First-principles data

Calculations on monoclinic Cd₂Ti₄SiC (P2/m) (1:1 superlattice) with DFT (LDA) yield a formation energy of -0.4 eV per atom.
With MS-B86bl, we obtain for trigonal VCrGaC (P3̄m1) (remark: doubtful: it includes the strain energy of another functional's geometry) a formation energy of -0.3 eV per atom.